Calculated properties

Within r2SCAN, MoB₂ [P6₃/mmc] (uniaxial [11̄00] strain of +0.75%) is found to have a density of electronic states g(E) within roughly 0.4 eV on either side of the Fermi level of 0.271 states/eV per atom, an elastic strain energy of 0.857 meV/atom and a uniaxial normal stress (compression negative) of 4.005 GPa.
Within LDA, Hf₃Ti₂NbN₆ [Amm2] (+3.38% shear, axes [001] and [010]) is found to have a density of electronic states g(E) within roughly 0.4 eV on either side of the Fermi level of 0.350 states/eV per atom.
ZrNbN₂ [P4/mmm] was studied in r2SCAN, where its density of electronic states g(E) within roughly 0.4 eV on either side of the Fermi level equals 0.412 states/eV per atom.
Ta₂Nb₅C₇ [C2/m] (C2/m ordered phase, 38% dissimilar pairs) was studied in PBEsol, where its density of electronic states g(E) within roughly 0.4 eV on either side of the Fermi level equals 0.348 states/eV per atom and its relative energy taking the C2/m atomic ordering with 33% unlike-species pairs as zero equals -0.486 meV/atom.
HfTi₄Se₁₀ [P3̄m1] (-1.2% (0001) biaxial strain) was studied in PBE, where its density of electronic states g(E) within roughly 0.4 eV on either side of the Fermi level equals 0.302 states/eV per atom.
Bi [Pmma] was studied in TPSS (remark: doubtful: it relaxed to a cell whose proportions differ from the given one's by over 8%), where its density of electronic states g(E) within roughly 0.4 eV on either side of the Fermi level equals 0.554 states/eV per atom.
Within PBE, Hf₆ZrN₇ [C2/m] is found to have a density of electronic states g(E) within roughly 0.4 eV on either side of the Fermi level of 0.315 states/eV per atom.
Pd₂TeSe₃ [Pc] (-4.5% (001) biaxial strain) was studied in optB88-vdW, where its density of electronic states g(E) within roughly 0.4 eV on either side of the Fermi level equals 0.390 states/eV per atom.
Within LDA, CuGe₂Zn₃O₆ [P4mm] (pressurized to 1.5 GPa) (remark: doubtful) is found to have a density of electronic states g(E) within roughly 0.4 eV on either side of the Fermi level of 0.161 states/eV per atom.
Co₂Ge [Pnma] was studied in r2SCAN, where its density of electronic states g(E) within roughly 0.4 eV on either side of the Fermi level equals 0.725 states/eV per atom, its spin polarization ratio near the Fermi energy equals -42.98 % and its largest local spin magnetic moment μ_spin equals 1.209 Bohr magnetons.
HfTaMoC₃ [P3̄m1] (uniaxial [112̄0] strain of -2.25%) was studied in WC, where its density of electronic states g(E) within roughly 0.4 eV on either side of the Fermi level equals 0.346 states/eV per atom.
Within r2SCAN, NbWSn₂Se₈ [P3m1] (pressurized to 6 GPa) is found to have a density of electronic states g(E) within roughly 0.4 eV on either side of the Fermi level of 0.364 states/eV per atom.